Computed values

## otherwise clean Si(001)-2×1, with its top three layers of Ge, reaction Cl* + H* → HCl(g) (recombinative desorption) at the two atoms of one dimer (Ge-Cl and Ge-H), 2.36 nm² cell
r2SCAN+rVV10 results
zero-point energy correction to the activation energy: -0.08 eV

## Si-Si bond breaking in SiF-Si by HF2⁻/NH4⁺ in water, corner site, ten-atom Si cage with H termination, (111)-face cluster model, associative route in 1 M pre-associated etchant with 3 extra explicit solvent waters
LC-ωPBE-D3(BJ)/SMD//B3LYP-D4 results
remark: this method missed its lab check
largest free energy barrier at 25 °C measured from the reactants or any preceding minimum: 108.0 kJ/mol
common logarithm of the transition-state theory (TST) rate per bond per second with 1 molar pre-associated etchant at 25 °C: -6.1

## monoclinic ZrO2 in P21/c, No. 14, defect pair of a strontium-for-zirconium substitution and a niobium-for-zirconium substitution, charge -2, spin 1/2, about C1 symmetry, nucleus: O with 1 Zr at 1.99 Å, 1 Nb at 2.01 Å and 1 Sr at 2.44 Å, 2.01 Å from the atom with the most spin
DFT-HSE06 results
isotropic part of the ¹⁷O hyperfine tensor: 4.39 MHz
¹⁷O dipolar hyperfine coupling T (A∥ = a_iso + 2T): -4.24 MHz
net spin within the atom's Voronoi cell: 0.038 electrons
s-orbital spin population in the atom's PAW sphere: -0.001 electrons
atomic p spin population ρp (PAW sphere): 0.005 electrons

## HfZrO4 in Pc, No. 7, defect pair of a titanium-for-hafnium substitution and an aluminum-for-hafnium substitution, ordered phase of the alloy, minimum-energy defect configuration at each q
DFT-HSE06 results
remark: the pair may not be bound; the supercell may bias an open shell's anisotropy; not checked against measurements
defect level E(-2/-3) − Ev, hydrostatic strain with ΔV/V₀ = -1.5%: 5.303 eV
defect level E(-2/-3) − Ev, hydrostatic strain with ΔV/V₀ = +1.5%: 5.173 eV
thermodynamic transition level ε(-2/-3) relative to the valence band maximum under -2% biaxial strain in the (001) plane: 5.347 eV
thermodynamic transition level ε(-2/-3) relative to the valence band maximum under +2% biaxial strain in the (001) plane: 5.198 eV
Fermi level above EV at which the stable charge state changes between -2 and -3, at -1% strain under uniaxial stress along [100]: 5.209 eV
Fermi level above EV at which the stable charge state changes between -2 and -3, at +1% strain under uniaxial stress along [100]: 5.260 eV

## Rh in Fm-3m, randomly placed Zn atoms on Rh sites, 2.9 per 100 lattice sites
DFT-PBEsol results
atomic RMSD from ideal lattice sites: 0.01 Å
max. principal strain vs. ideal crystal of equal volume, any cell, ±2 % points: 0.1 %

## amorphous Ga-Zn oxide (Ga:Zn = 2:1), Ga atom (bonded to 4 O at 1.82 to 1.88 Å), defect-free, quenched sample 7
LAK on r2SCAN geometries results
remark: such values missed their lab check; a learned potential made the glass
⁷¹Ga quadrupolar coupling constant C_Q: 13.6 MHz

## gas-phase reaction TaF5(NH3) → TaF5 + NH3
a collision-limit estimate on CCSD(T)//PBE0-D3(BJ) results
remark: not checked against measurements
log₁₀ of the upper-bound high-pressure-limit rate coefficient in s⁻¹ at 200 °C: 2.4
log₁₀ of the upper-bound high-pressure-limit rate coefficient in s⁻¹ at 300 °C: 4.9
log₁₀ of the upper-bound high-pressure-limit rate coefficient in s⁻¹ at 400 °C: 6.6

## amorphous Ga-Zn oxide (Ga:Zn = 1:5), Ga atom (bonded to 4 O; 2.75 Å from the defect) at an O vacancy holding two H (charge +2; as one H on metal and a hydroxyl; the missing O was bonded to 2 Ga and 1 Zn; nearest metals Ga at 1.7 Å, Zn at 2.0 Å, Ga at 2.9 Å, Zn at 3.0 Å and Ga at 3.3 Å)
LAK on r2SCAN geometries results
remark: such values missed their lab check; a learned potential made the glass
⁷¹Ga quadrupolar coupling constant C_Q: 24.4 MHz

## In-Zn-O in the amorphous phase (In:Zn at. ratio 1:5), Zn atom (bonded to 5 O; to 4 O without the defect; 2.28 Å from the defect) at interstitial H (charge -1; as a hydroxyl; nearest metals Zn at 2.3 Å, Zn at 2.5 Å, Zn at 2.5 Å, Zn at 2.5 Å and In at 2.8 Å)
HSE06 on r2SCAN geometries results
remark: such values missed their lab check; a learned potential made the glass; it may ionize in a larger cell; metals trap two of the electrons, and in HSE06 such forms are almost never as stable as charge +1; includes a lasting rearrangement of the glass
⁶⁷Zn quadrupole coupling C_Q (eQV_zz/h): -19.1 MHz

## zinc-blende GaAs in F-43m, Te on As's site next to Zn on Ga's site, charge 0, atom: Te with 3 Ga at 2.65 Å and 1 Zn at 2.68 Å, part of the defect
r2SCAN ΔSCF results
remark: such values missed their lab check, which had only other elements; one k-point can split like atoms by about 0.3 eV
ΔEB(Te 3d) relative to Te_As (q = +1): -0.44 eV
initial-state contribution to the Te 3d core-level shift relative to substitutional Te on the As site in charge state +1: -0.47 eV
final-state relaxation contribution to the Te 3d BE shift (reference: Te on the As sublattice at charge +1): 0.03 eV

## wurtzite GaN with Cr on 16.7% of the cation sites, stress-free, one quasi-random Ga40Cr8N48 cell, uniform polarization reversal through the layered hexagonal structure
r2SCAN+rVV10 results
remark: not checked against measurements
ferroelectric switching energy barrier: 335.7 meV per formula unit
relative energy of the reversed state (initial state = 0, dopants not redistributed): 3.7 meV per formula unit

## fluorinated monoclinic HfO2(-111), with 18.3 F per nm², C atom (bonded to 2 H, C and Al; one of 2 alike) of intact adsorbed AlEt3, coverage 0.76 per nm²
r2SCAN on r2SCAN+rVV10 geometries results
remark: the surface is metastable, as it has a lower form; partly dissociated, with a bond stretched by over 18%; a bond of the surface opens
ground-state partial charge on C from Bader analysis: -0.72 e
final-state Bader charge of C, including the core-hole charge: -1.34 e
number of electrons gained by the adsorbate on core-hole formation from Bader analysis, which overestimates the charge transfer: 0.11
spread of the C 1s initial-state shifts across like atoms (highest minus lowest): 0.16 eV

## regular Si-Si bond with added H and F near the interface of SiO2 on Si(001) (model 3), 1.6 Å from interface 1 on the Si side
DFT-HSE06 results
remark: one site in one model; the passivant doesn't stay bonded at the defect; the defect moves or rebonds away from this site
total spin magnetization in charge state +2: 0.00 μ_B

## initially unpassivated ruthenium (10-10) surface with iodine adsorbed to an areal density of 4.4 atoms/nm², removal of one surface atom as RuI4(g), 0.92 nm² surface cell
RPBE//r2SCAN+rVV10 results
remark: not checked against measurements; an upper bound; r2SCAN+rVV10's magnetism here may be an artefact
ΔE_removal at the most favorable site found, with any ligands drawn from the surface: 8.86 eV

## alpha-cristobalite SiO2 (101) surface carrying 4.9 × 10¹⁴ single silanols/cm², band of the Si-O stretch of O bonded to Hf and Si (mixed with the Hf-O stretch of O bonded to Hf and Si; one mode per cell) at the reacting site before the step O-Hf(OMe)3* → O-HfH(OMe)2* + H2C=O (earlier: Hf(OMe)4 monomer binds at O-H and loses OMe as MeOH), cell area 1.6 nm²
rev-vdW-DF2 results
mean internuclear distance r of the bonds taking part in the stretch: 1.616 Å

## 4H-SiC(11-20)/SiO2 interface structure, O atom (bonded to 3 Si at 1.75 to 1.85 Å; 4.2 Å from the defect's centre; 0.6 Å into the amorphous SiO2 from the interface) at an O vacancy (charge +2; 1.7 Å into the amorphous SiO2 from the interface) in a stack
r2SCAN ΔSCF on HSE06 geometries results
remark: atoms' shifts narrowly missed their lab check; one small model of the interface; a bond of the stack has broken
O 1s core-level shift relative to the same atom in the defect-free structure: 2.50 eV

## the reaction NiCp(NO)* → Ni(NO)* + (Cp)* on Ni-terminated δ-Ni2Si(100) (axes b < a < c) precovered with 7.6 H per nm², 1.05 nm² cell
optB88-vdW//rev-vdW-DF2 results
remark: the same calculation in rev-vdW-DF2 missed its lab check on clean surfaces' barriers; the barrier may be too high, as the path starts above the reactants' lowest state; the layer rearranges into a higher form than its reference, and a lower one may exist; the clean surface was searched harder than the layer
change in apparent activation energy relative to the clean surface, both measured from the gas phase: 0.99 eV

## an N vacancy near the interface of Si3N4 on GaN(1-100), 1.3 Å into the amorphous Si3N4 from interface 2, at a site bonded to 3 Si
DFT-HSE06 results
remark: one site in one model; one charge is only metastable; not converged with the cell's size; this method missed its lab check
Et − Ev (+1/0), GaN: 4.08 eV
E_CBM(GaN) − ε(+1/0): -0.87 eV
thermodynamic transition level ε(+1/0) relative to the valence band maximum of amorphous Si3N4: 3.09 eV
trap level (+1/0) below EC of a-Si3N4: 1.36 eV
Et − Ev (+1/-1), GaN: 3.76 eV
E_CBM(GaN) − ε(+1/-1): -0.55 eV

## Si(110) with a single hydrogen atom chemisorbed on each first-layer silicon atom, etch step (*Si)(*SiH)Si(OH)2 + HF(g) → (*SiH)SiF(OH)2 + *SiH (HF breaking the Si-Si back bond; once the site has reacted with 1 H2O), 1.25 nm² surface cell
r2SCAN+rVV10 results
remark: this method missed its lab check on barriers
energy barrier from the adsorbed reactants to the transition state: 1.54 eV
E(TS) − E(separated reactants): 0.97 eV
reverse barrier height: 3.04 eV

## gaseous SbCl2(OiPr), name: dichloro(isopropoxo)antimony
binary-encounter-Bethe (BEB) theory on G0W0 levels//ωB97X-D3(BJ) results
remark: this method missed its lab check
maximum total electron-impact ionization cross section: 21.4 Å²

## a-In–Ga–Zn–O with cation ratio In:Ga:Zn = 3:2:1, Zn atom (bonded to 4 O; 3.71 Å from the defect) at an O vacancy with one H 2.8 Å away (charge -1; as H on metal; the missing O was bonded to 4 In; the metals nearest to the vacant site are In at 1.7 Å, In at 2.0 Å, In at 2.2 Å, In at 2.4 Å and Ga at 3.4 Å)
DFT-r2SCAN results
remark: not checked against measurements; a learned potential made the glass; it may ionize in a larger cell; metals trap two of the electrons, and in HSE06 such forms are almost never as stable as charge +1; without the cell's charged background, about 0.2 eV higher per unit of positive charge; with the core hole its sign may differ
initial-state Zn 1s binding energy relative to the average for zinc in the defect-free film: 0.12 eV
initial-state Zn 1s core-level shift (CLS) from the same atom's binding energy in the pristine structure: 0.04 eV

## hydroxylated α-Al2O3(1-102), with 4.1 terminal OH and 4.1 bridging OH per nm², after replacing 8.2 OH per nm² by Cl, 1.22 nm² surface cell
r2SCAN+rVV10 results
remark: a rebuilt layer, which a real surface needn't reach; the starting surface has a lower form
total number of ruptured back bonds in the cell: 10

## aqueous [Zr(C4H4O5)(OH)2(H2O)2], distorted pentagonal bipyramidal, singlet, ligand bound by 1 alcohol OH and 2 carboxyl O, protonated at coordinated alcohol O; ligand, in any protonation state: L-malate
B3LYP-D4/C-PCM with no outer waters results
Zr–H2O bond length (max): 2.357 Å

## surface reaction MoI4* + SiI3* → MoI3* + SiI4* on the Si-terminated (10-11) surface of hexagonal MoSi2
harmonic transition-state theory on RPBE//rev-vdW-DF2 results
remark: the surface itself rearranges; an adsorbate has partly split
log10 of the forward rate constant in s⁻¹ at 200 °C, per site at unit coverages: -0.5
log10 of the forward rate constant in s⁻¹ at 300 °C, per site at unit coverages: 1.8
log10 of the forward rate constant in s⁻¹ at 400 °C, per site at unit coverages: 3.5

## Mo monomer on Al(111) with a quarter of the first-layer atoms replaced by Ge
DFT-PBEsol results
remark: not checked against measurements; the adatom is metastable, as it's lower once it enters or rearranges the surface; functionals disagree on its spin; the added element's arrangement is assumed
minimum activation energy for surface diffusion by hopping: 0.432 eV

## tetragonal ZrO2:La,V (P42/nmc, 9.38% La and 9.38% V relative to all cations), relaxed lattice parameters and positions (zero stress), one Zr26La3V3O64 SQS, no configurational averaging
DFT-r2SCAN results
remark: the same calculation in r2SCAN+rVV10 missed its lab check; the polar phase is strongly distorted; the tetragonal cell is distorted, and is tetragonal only on average
total energy relative to the ferroelectric orthorhombic phase (Pca21): -41.0 meV per formula unit

## As vacancy near the interface of Al0.25Ga0.75As strained in-plane to the GaAs(001) lattice, in GaAs, 0.7 Å from interface 1, bonded to 4 Ga atoms
HISS results
remark: one site in one model; the same calculation in HSE06 missed its lab check
effective Hubbard correlation energy U of the defect at charge +2: -0.20 eV
effective Hubbard correlation energy U of the defect at charge +1: 0.95 eV
effective Hubbard correlation energy U of the defect at charge 0: -0.09 eV

## a-In–Ga–Zn–O with cation ratio In:Ga:Zn = 1:4:1, O atom (bonded to 1 In and 2 Ga; 3.86 Å from the defect) at interstitial H (charge -1; as H on metal; nearest metals Ga at 1.8 Å, In at 1.9 Å, Ga at 2.8 Å, Ga at 3.0 Å and Zn at 3.2 Å)
HSE06 on r2SCAN geometries results
remark: such values missed their lab check; a learned potential made the glass; usually not the lowest form at this charge
¹⁷O quadrupolar coupling constant C_Q: 6.53 MHz

## the gas-phase protolysis WCl5 + CH3C(O)OH → W(CH3C(O)O)Cl4 + HCl
ωB97X-D3(BJ) results
S(TS) − S(separated reactants) at 298 K and 1 bar on the doublet spin surface: -160.1 J/(mol K)
ZPVE term in the enthalpy barrier for the doublet channel with respect to infinitely separated reactants: -7.4 kJ/mol

## a-In–Ga–Zn–O with cation ratio In:Ga:Zn = 5:1:6, Zn atom (bonded to 4 O; 3.52 Å from the defect) at an O vacancy with one H 2.1 Å away (charge -1; as H on metal; the missing O was bonded to 2 In and 2 Zn; the metals nearest to the vacant site are In at 1.4 Å, Zn at 2.2 Å, Zn at 2.6 Å, Zn at 2.7 Å and In at 2.7 Å)
DFT-r2SCAN results
remark: such values missed their lab check; a learned potential made the glass; the structure isn't a minimum in HSE06; it may ionize in a larger cell; metals trap two of the electrons, and in HSE06 such forms are almost never as stable as charge +1
⁶⁷Zn quadrupole coupling C_Q (eQV_zz/h): 12.7 MHz
asymmetry ηQ of the quadrupole coupling tensor: 0.60

## otherwise H-covered diamond(110), reaction NH2* → NH* + H* (decomposition of an adsorbed fragment; the group's H moves to a surface C atom that is bonded to its site) at two bonded surface atoms (C-NH2 and bare C), 1.07 nm² cell
RPBE//r2SCAN+rVV10 results
remark: r2SCAN+rVV10 missed its lab check on barriers
activation energy Ea: 1.61 eV
activation barrier for the reverse reaction: 1.57 eV

## O vacancy near the interface of amorphous SiO2 on monolayer MoS2, site in the amorphous SiO2 film, 1.8 Å off interface 1, CN = 2 (Si)
HSE06+D3(BJ) results
remark: one site in one model; includes a wider rearrangement of the stack; not converged with the cell's size; this method missed its lab check; includes rebonding
mass-weighted distortion ΔQ (+2/0): 21.9 amu^½ Å